DFT results

crystal, space group, case, functional, energy difference ΔE with respect to the unstrained lattice [meV/atom], average in-plane stress (tensile positive) [GPa]
monoclinic indium titanium oxide In₂Ti₂O₇, "C2/m, monoclinic", "(001) biaxial strain, ε = -2%", vdW-DF, 6.451, -3.628